At the PBEsol ΔSCF on r2SCAN+rVV10 geometries level, a surface Hf atom (bonded to 6 O, and to O of the adsorbate; 3.1 Å below the adsorbate-free surface's top heavy atom) beside intact adsorbed MoO2Cl2 on amorphous HfO2 with 6.7 OH per nm² (coverage 0.84 per nm²) (remark: its lab check passed, but had no case like this; one small patch, and a learned potential made the glass; less sure for a transition metal in a compound) shows a Hf 4f7/2 relative binding energy (substrate line set to zero) of 0.52 eV.